VTiCSi (P-3m1, trigonal) was studied in HSE06, where its theoretical VBM–CBM gap equals 0.00 eV.
Within MS-PBEl, Ni2Co4ScLaC2 (I4/mmm, tetragonal) is found to have a theoretical VBM–CBM gap of 0.00 eV.
BaB2GeO6 (R-3, rhombohedral) was studied in HSE06, where its theoretical VBM–CBM gap equals 6.14 eV.
Within HISS, ZnNaCl3 (R-3, rhombohedral) is found to have a theoretical VBM–CBM gap of 6.42 eV.
Within WC, PdAu5 (P4/mmm, tetragonal) is found to have a theoretical VBM–CBM gap of 0.00 eV.
YLiSSe (R3m, rhombohedral) was studied in PBEsol, where its theoretical VBM–CBM gap equals 1.55 eV.
AlGa4BP6 (P3m1, trigonal) was studied in r²SCAN+SOC, where its theoretical VBM–CBM gap equals 0.92 eV.
HfSi5C6 (R3, rhombohedral) (-1.5% biaxial strain in the (0001) plane) was studied in GW (G0W0@PBE), where its theoretical VBM–CBM gap equals 2.07 eV.